K2Ni2C12O12·2H2O (P21/c, no. 14) by HSE06 hybrid DFT → computed bandgap 4.3 eV
Nb2SmN4 (Cmcm, no. 63) by HSE06 hybrid DFT (remark: 4f levels left out) → computed bandgap 0.0 eV
YLiOSe (P4/nmm, no. 129) by HSE06 hybrid DFT → computed bandgap 3.5 eV
Hg7Cu16PbGe8S32 (Cm, no. 8) by r²SCANh → computed bandgap 1.2 eV
Ba2Ta2O7 (Cmcm) by HSE06 hybrid DFT → computed bandgap 4.3 eV
Al3GaAs4 (P-43m, no. 215) by HSE06 hybrid DFT → computed bandgap 1.9 eV [observed: Ga0.25Al0.75As (alloy, F-43m): band gap = 2.0 eV (300 K, indirect, Schottky barrier photoresponse)]
Cs2Te2 (Pbam) by HSE06 hybrid DFT → computed bandgap 1.8 eV
HgCdTeS (R3m), start: HSE06 by GW (G₀W₀@HSE06) → computed bandgap 0.5 eV
GaNaP (C2/m, no. 12) by DD-RSH-CAM with spin-orbit coupling → computed bandgap 1.3 eV
AgS2 (Pa-3, no. 205) by r2SCAN meta-GGA → computed bandgap 0.0 eV
Ga4HgSb4Te (R3m, no. 160) by r²SCANh → computed bandgap 0.6 eV
HfLaF7 (P21, no. 4) by DD-RSH-CAM with spin-orbit coupling → computed bandgap 13.5 eV